compound & symmetry & system & theory & Sb isomer shift δ (vs. InSb) [mm/s] & eQV_zz(Sb) [mm/s] & zz component of the Sb electric-field-gradient tensor in its principal axis system [×10²¹ V/m²] & electric field gradient asymmetry η at the antimony nucleus \\
\hline
ZnKSbTe$_3$ & P2$_1$/m & 121Sb Mössbauer effect & r2SCAN+rVV10 & -6.81 & 2.45 & -5.60 & 0.27 \\